a collision-limit estimate on PBE0-D3(BJ) gives the gas-phase reaction HfPh(OMe)3 → Hf(OMe)3 + Ph (remark: not checked against measurements) a log₁₀ of the upper-bound high-pressure-limit rate coefficient in s⁻¹ at 200 °C of -19.1, a log₁₀ of the upper-bound high-pressure-limit rate coefficient in s⁻¹ at 300 °C of -12.3 and a log₁₀ of the upper-bound high-pressure-limit rate coefficient in s⁻¹ at 400 °C of -7.6.
r²SCAN predicts that a Ga atom (bonded to 4 O; 3.78 Å from the defect) at interstitial H (charge +1; as a hydroxyl; nearest metals Ga at 2.3 Å, Zn at 2.4 Å, Zn at 2.4 Å, Ga at 2.7 Å and Zn at 2.7 Å) in amorphous InGaZnO_x (In/Ga/Zn molar ratio 1/3/2) (remark: not checked against measurements; a learned potential made the glass; without the cell's charged background, about 0.2 eV higher per unit of positive charge; with the core hole its sign may differ) has a Ga 1s BE shift (initial state only) vs. mean Ga BE of the defect-free film of 0.30 eV and a Ga 1s binding energy shift without final-state effects, relative to the same atom in the absence of the defect of 0.05 eV.
HSE06 gives a Sr-on-Zr substitution adjacent to a C-on-O substitution in monoclinic ZrO2 (charge -1, spin 1/2, on the O site with 3 Zr at a mean 2.09 Å, about C1 symmetry, nucleus: O with 1 C at 1.44 Å and 3 Zr at 2.22 to 2.25 Å, 1.44 Å from the atom with the most spin) a smallest-magnitude principal value of the ¹⁷O hyperfine tensor of 1.51 MHz, a principal component of A(¹⁷O) with the second-largest magnitude of 3.39 MHz, a ¹⁷O HFC principal value A_ii (greatest in magnitude) of -33.8 MHz and a core spin-polarisation contribution to A_iso(¹⁷O) of 8.74 MHz.
TASK on r2SCAN+rVV10 geometries predicts that a short-circuited W(110)/HfO2(001)/W(110) capacitor with a polar Pca2_1 film (8 cation planes thick, bcc W strained to fit the film, abrupt single-domain model, polarization counted from cubic fluorite, with 1/2 O removed for each outermost cation at its top interface, at the top electrode) (remark: the same calculation in r2SCAN+rVV10 missed its lab check; includes any change in the interface's bonding) has an n-type SBH difference between polarization states (away from minus toward the electrode) of 0.42 eV.
PBE0-D3(BJ)//ωB97X-D3(BJ) gives the gas-phase dissociative electron attachment e⁻ + AsMe2(OiPr) → AsMe2⁻ + OiPr (remark: not checked against measurements) a 0 K thermochemical threshold energy of 2.40 eV.
PBEsol ΔSCF on r2SCAN geometries gives a Zr atom (bonded to 7 O at 2.06 to 2.28 Å; bonded to the added O; 2.7 Å into the orthorhombic Hf0.5Zr0.5O2 from the electrode's outer plane that the polarization points towards) at interstitial O (1.9 Å into the orthorhombic Hf0.5Zr0.5O2 from the electrode's outer plane that the polarization points towards) in a stack of orthorhombic Hf0.5Zr0.5O2 between W(001) electrodes with 6.0 more O per nm² (remark: atoms' shifts narrowly missed their lab check; one small model of the interface; the stack has a lower, rebuilt form; includes a wider rearrangement of the stack; a final state screened by an electron from the metal, up to 1 eV under the poorly screened one; the oxide's binding energies are probably too high) a Fermi-referenced Zr 3d binding energy of the solid minus the vacuum-referenced value for ZrF4 gas of -9.33 eV.
r²SCAN gives an Al-on-Sc substitution adjacent to an Al-on-Sc substitution in cubic Sc2O3 (Ia-3) (charge +1, C1 symmetry, atom: the defect's Al with the longer distance to its nearest O, with 6 O as neighbours) an on-site IFC along the stiffest principal axis (rest of the lattice fixed) of 17.6 eV/Å², an on-site IFC (intermediate axis, other atoms fixed) of 13.0 eV/Å² and a self-force constant along the softest principal axis with the rest of the lattice frozen of 9.92 eV/Å².
LAK on r2SCAN geometries gives an O atom (bonded to 4 In; 2.98 Å from the defect) at an O vacancy (charge 0; the missing O was bonded to 4 In; nearest metals In at 1.7 Å, In at 2.4 Å, In at 2.5 Å, In at 2.8 Å and Zn at 3.7 Å) in amorphous ternary oxide containing indium and zinc in a mole ratio of 2 to 1 (remark: such values missed their lab check; a learned potential made the glass; includes a lasting rearrangement of the glass) a C_Q(¹⁷O) of 2.59 MHz.
rev-vdW-DF2//r2SCAN+rVV10 predicts that the etch step *RuF4 + *F → RuF5(g) (the Ru is an adatom, and takes F from the terrace) on Ru(10-10) with 4.4 F per nm² on its terrace (0.92 nm² cell) (remark: not checked against measurements; its electronic state is in doubt; other bonds change too; r2SCAN+rVV10's magnetism here may be an artefact) has a forward activation energy of 0.97 eV and a reverse activation barrier relative to the adsorbed products of 0.83 eV.
r2SCAN+rVV10 gives Sn-doped tetragonal ZrO2 (P42/nmc) with 6.25% of the cation sites substituted (in-plane lattice fixed to the polar phase's (111) plane at +2% biaxial strain, most stable orientation of this phase, one Zr30Sn2O64 special quasirandom structure) (remark: the tetragonal cell is distorted, and is tetragonal only on average) a mean Bader net atomic charge on tin of 2.59 e, a mean Bader net atomic charge on zirconium of 2.69 e and a mean Bader net atomic charge on oxygen of -1.34 e.
PBEsol predicts that ZrO2 in the tetragonal P42/nmc phase with 1.56% anion-site C substitution and compensating vacancies on 1.56% of the O sites (fully relaxed Zr32CO62 supercell) (remark: not checked against measurements) has an orientationally averaged ε_∞ of 5.75.
r2SCAN on HSE06 geometries gives a Ti-on-Al substitution adjacent to a Ge-on-Al substitution in wurtzite AlN (P63mc) (charge -1, spin 1/2, about Cs symmetry, nucleus: Al with 4 N at 1.88 to 1.90 Å, 3.05 Å from the atom with the most spin, mean of 2 alike) a quadrupole coupling constant C_Q(²⁷Al) of 2.23 MHz and a spin-up minus spin-down electron count in the atom's Voronoi cell of 0.009 electrons.
HSE06 on r2SCAN geometries gives an O atom (bonded to 3 Ga at 1.84 to 1.88 Å) in amorphous ternary oxide containing gallium and zinc in a mole ratio of 5 to 1 (pristine, quenched model 7) (remark: such values missed their lab check; a learned potential made the glass) a C_Q(¹⁷O) of 5.67 MHz.
HISS gives a vacant O site adjacent to a Ca-on-Ga substitution in monoclinic Ga2O3 (O site: 3-fold Ga coordination, mean distance 1.91 Å, Ga site: 6-fold O coordination, mean distance 2.00 Å, net moment 0 μB (q = +1) and 1 μB (q = 0)) (remark: one charge is never the lowest (negative U); such values missed their lab check) a reorganization energy in charge state +1, from the optimized geometry of charge state 0 of 2.14 eV.
r2SCAN on HSE06 geometries predicts that Y on Al's site next to interstitial O in α-Al2O3 (R-3c) (charge -1, spin 1/2, about C1 symmetry, nucleus: O with 3 Al at 1.84 to 2.00 Å and 1 O at 1.86 Å, with the most spin) (remark: this charge is never the stable one) has an oxygen-17 quadrupole coupling constant (QCC) of -5.89 MHz and a spin-up minus spin-down electron count in the atom's Voronoi cell of 0.500 electrons.
r2SCAN ΔSCF on r2SCAN+rVV10 geometries gives a surface Ta atom (bonded to 5 N, and to Cl and Mo of the adsorbate; 0.5 Å below the adsorbate-free surface's top heavy atom; one of 2 alike) beside reacted MoOCl4 (split into Cl4Mo (on N and Ta) and O (on Ta)) on clean, distorted cubic TaN(100) surface (adsorbed at a surface density of 0.65 × 10¹⁴ per cm²) (remark: its lab check passed, but had no case like this; the thin slab distorts; the surface is metastable, as it has a lower form; the slab is probably too thin, so it may be 0.4 eV off; its calibration, in a metal, may not carry over; other products may be lower) a Ta 4f7/2 binding energy (referenced to the Fermi level, calibrated to one measured line) of 24.09 eV.